## hydrogenated amorphous silicon nitride (a-SiN:H, 20 at.% H, Si44N62H26 supercell), reaction Si-N + HBr → Si-Br + H-N of one molecule with one Si-N bond, at one 1.79 Å bond picked for a low product and as typical, with the attacked Si bonded to 1 H and 3 N, and the leaving N to 1 H and 2 Si at angles of 109° and 136° to the bond, in the product
r²SCAN+rVV10 results
remark: the glass is a bond-switching model; the molecule falls apart with no barrier
Si–N distance for the scissile bond (attacked to departing atom): 2.38 Å
Si–Br distance (attacked atom to the molecule's Br): 2.33 Å
interatomic distance between the reacting molecule's Br and the migrating H: 2.76 Å
separation between the departing nitrogen and the hydrogen being transferred: 1.02 Å